{"compound": "RbCuZrSe3", "space_group": "P21/m", "method": "r²SCAN+rVV10", "effective mass of electrons [m_e]": 0.73}
{"compound": "Y2FeRhAl4", "space_group": "Amm2, no. 38", "method": "r2SCAN", "minimum iron–aluminum bond distance d_min [Å]": 2.54, "minimum rhodium–aluminum bond distance d_min [Å]": 2.55, "minimum yttrium–rhodium bond distance d_min [Å]": 2.85, "minimum yttrium–iron bond distance d_min [Å]": 2.86}
{"compound": "TiRh2", "space_group": "Pnma, no. 62", "method": "r2SCAN", "average imaginary part of the interband relative permittivity (800–2500 nm)": 50}
{"compound": "Sr2Pd7ZnP3", "space_group": "I-4m2, no. 119", "method": "r2SCAN", "bare Drude plasma energy [eV]": 3.23, "minimum Drude plasma frequency over polarization directions [eV]": 1.01, "lowest plasmon energy ħω_pl [eV]": 13.82, "solar-weighted absorptance of an optically thick sample [%]": 43, "luminous transmittance of a 10 nm thick film [%]": 31, "hyperbolic window width [eV]": 0.10}
{"compound": "Zn16Al13", "space_group": "I-43m, no. 217", "method": "r2SCAN", "bare Drude plasma energy [eV]": 5.74, "lowest plasmon energy ħω_pl [eV]": 14.15, "plasmonic figure of merit −ε′/ε″ at 633 nm": 1.8, "solar-weighted absorptance of an optically thick sample [%]": 12, "luminous transmittance of a 10 nm thick film [%]": 8, "average imaginary part of the interband relative permittivity (800–2500 nm)": 133}
{"compound": "Bi2TeSI2", "space_group": "Pm, no. 6", "method": "r²SCAN+rVV10", "effective mass of electrons along the crystallographic b axis [m_e]": 0.21, "electron m* at 11° relative to the a axis [m_e]": 0.26, "conduction-band effective mass at 11° from the normal to the (001) plane [m_e]": 1.7}
{"compound": "VMn4Ga", "space_group": "C2/m, no. 12", "method": "r²SCAN+SOC", "V orbital moment for magnetization along [0.03 0 1] [Bohr magnetons]": -0.022, "V orbital moment for magnetization along the b axis [Bohr magnetons]": -0.022}
{"compound": "La6CoRh2", "space_group": "P2_1/c, no. 14", "method": "r2SCAN", "average Bader volume of La [Å3]": 30.0, "average Bader volume of Co [Å3]": 23.1, "average Bader volume of Rh [Å3]": 32.5}
{"compound": "K2SnAs2O6", "space_group": "P-3m1", "method": "r2SCAN", "minimum arsenic–oxygen bond distance d_min [Å]": 1.78, "minimum tin–oxygen bond distance d_min [Å]": 2.10, "minimum potassium–oxygen bond distance d_min [Å]": 2.91}
{"compound": "ScPO4", "space_group": "P6_3mc, no. 186", "method": "r2SCAN", "effective mass of holes in the a–b plane [m_e]": 3.1, "hole eff. mass (c direction) [m_e]": 2.5}
{"compound": "Ca2Ag2Sn3", "space_group": "Cmcm, no. 63", "method": "r2SCAN", "bare Drude plasma energy [eV]": 3.72, "minimum Drude plasma frequency over polarization directions [eV]": 2.74, "lowest plasmon energy ħω_pl [eV]": 11.65, "solar-weighted absorptance of an optically thick sample [%]": 49, "luminous transmittance of a 10 nm thick film [%]": 22, "hyperbolic window width [eV]": 0.00}
{"compound": "Ba4Ag", "space_group": "Pm-3m, no. 221", "method": "r2SCAN", "average volume per atom [Å3/atom]": 59.2}
{"compound": "Rh5PtGa4", "space_group": "P4/mmm, no. 123", "method": "r2SCAN", "bare Drude plasma energy [eV]": 4.05, "minimum Drude plasma frequency over polarization directions [eV]": 2.60, "lowest plasmon energy ħω_pl [eV]": 19.54, "plasmonic figure of merit −ε′/ε″ at 633 nm": 0.05, "solar-weighted absorptance of an optically thick sample [%]": 41, "luminous transmittance of a 10 nm thick film [%]": 24}
{"compound": "VCoPdPt", "space_group": "I-4m2", "method": "r2SCAN", "Pt 5d orbital occupancy per atom": 9.0, "EF-referenced center of mass of the occupied Pt 5d partial DOS [eV]": -3.87}
{"compound": "K2TcI2Br4", "space_group": "C2/m, no. 12", "method": "r²SCAN+rVV10", "effective mass of electrons [m_e]": 3.60}
{"compound": "Ti8Ga4C3N", "space_group": "P-3m1", "method": "r2SCAN", "ρλ product along the least favorable axis [×10⁻¹⁶ Ω m²]": 83.5}
{"compound": "RbCuIrCl6", "space_group": "C2, no. 5", "method": "r²SCAN+rVV10", "calculated smallest direct band-gap energy Eg,dir [eV]": 0.40, "calculated band gap with SOC [eV]": 0.32}
{"compound": "TiPd4Au4", "space_group": "I4/mmm, no. 139", "method": "HSE06", "calculated bandgap [eV]": 0.00}
{"compound": "HfTa3B4", "space_group": "Pmm2, no. 25", "method": "r2SCAN", "average volume per atom [Å3/atom]": 11.6}
{"compound": "K2Mg2SbP", "space_group": "P4mm, no. 99", "method": "r²SCAN+SOC", "energy separation of the spin-split valence bands [meV]": 0.00, "conduction-band spin splitting Δc [meV]": 0.00, "conduction-band spin-splitting coefficient α [eV Å]": 0.12}
{"compound": "V4GaAlN2", "space_group": "P-6m2, no. 187", "method": "r2SCAN", "remark": "metallic, and in good metals electrons carry most of the heat", "electron thermal conductivity ke at 300 K (WF law) [W m-1 K-1]": 25, "bulk-to-shear modulus ratio": 1.30, "compressional wave velocity [km/s]": 7.48, "transverse acoustic velocity [km/s]": 4.61, "average sound speed v_avg [km/s]": 5.08, "θD [K]": 668, "κL,min [W m-1 K-1]": 1.8}
{"compound": "SrHo2CuO5", "space_group": "Pnma, no. 62", "method": "r²SCAN shifted to the HSE06 gap", "RI at 589 nm (along a)": 2.05, "b-axis refractive index at 589 nm": 2.03, "refractive index nc at 589 nm": 1.94}
{"compound": "Ba2Bi3", "space_group": "P4/mbm", "method": "r²SCAN+rVV10", "Ba-5d N(EF) per eV per Ba atom": 0.32, "Bi-6s N(EF) per eV per Bi atom": 0.055, "Bi-6p N(EF) per eV per Bi atom": 0.67}
{"compound": "CsCu3Zn2V2O10Cl", "space_group": "C2, no. 5", "method": "r²SCAN+U", "largest sphere-integrated spin magnetic moment [Bohr magnetons]": 0.67}